First-principles data

free-standing (010) slab of polar orthorhombic (Pca21) HfO₂ with 6 cation layers, c-axis polarization, 2 HCl added to each side of the slab, in-plane cell area 26 Å²; r2SCAN+rVV10 (remark: not checked against measurements); cation interlayer distance d_1,2, counted from the surface and averaged over the two sides of the slab 2.288 Å; cation interlayer distance d_2,3, counted from the surface and averaged over the two sides of the slab 2.686 Å; cation interlayer distance d_3,4, counted from the surface and averaged over the two sides of the slab 2.320 Å
free-standing (001) slab of polar orthorhombic (Pca21) ZrO₂ with 6 cation layers, c as the polar axis, H⁺ adsorbed on the negative surface and O exchanged for N on the positive surface, 1 of each per cell of area 27 Å²; r2SCAN+rVV10 (remark: not checked against measurements); cation-plane spacing d(1–2), numbered inwards from the face at the positive end of the polarisation 2.211 Å; cation-plane spacing d(2–3), numbered inwards from the face at the positive end of the polarisation 2.585 Å; cation-plane spacing d(3–4), numbered inwards from the face at the positive end of the polarisation 2.522 Å; cation-plane spacing d(4–5), numbered inwards from the face at the positive end of the polarisation 2.556 Å; cation-plane spacing d(5–6), numbered inwards from the face at the positive end of the polarisation 2.509 Å
free-standing (100) slab of polar orthorhombic (Pca21) Hf₀.₅Zr₀.₅O₂ with 2 cation layers, polar axis along c, alternating Hf and Zr planes, 2 H₂O adsorbed per 26 Å² surface cell on each side; r2SCAN+rVV10 (remark: not checked against measurements); cation-plane spacing d(1–2), numbered inwards from the face at the positive end of the polarisation 2.674 Å